First-principles data

amorphous InGaZnO4 (cooled at 270 K/ps), In atom (bonded to 4 O; to 5 O without the defect; 1.77 Å from the defect) at an O vacancy holding one H (charge -1; as H on metal; the missing O was bonded to 1 In and 3 Zn; nearest metals In at 1.6 Å, In at 1.8 Å, Zn at 2.0 Å, Zn at 3.6 Å and In at 3.9 Å) | HSE06 on r²SCAN geometries (remark: such values missed their lab check, which had only other elements; a learned potential made the glass; metals trap two of the electrons, and in HSE06 such forms are almost never as stable as charge +1; includes a lasting rearrangement of the glass) | C_Q (e²qQ/h) of ¹¹⁵In -233 MHz
α-cristobalite SiO2(101) surface with a coverage of 4.9 F/nm², etch step (*O)2SiF2 + CF4(g) → (*O)SiF3 + *OCF3 (CF4 breaking the Si-O back bond; once the site has reacted with 1 HF), lateral cell size: 1.63 nm² | transition-state theory on HSE06-D3(BJ)//r²SCAN+rVV10 (remark: r2SCAN+rVV10 missed its lab check on barriers) | log10 of the elementary-step rate per free surface site in s⁻¹ from the gas at p = 1 Torr and T = 25 °C -58.2 | log10 of the elementary-step rate per free surface site in s⁻¹ from the gas at p = 1 Torr and T = 250 °C -32.5 | log10 of the elementary-step rate per free surface site in s⁻¹ from the gas at p = 1 Torr and T = 600 °C -18.7 | log₁₀[k(25 °C)/s⁻¹] for reaction from the adsorbed complex -49.6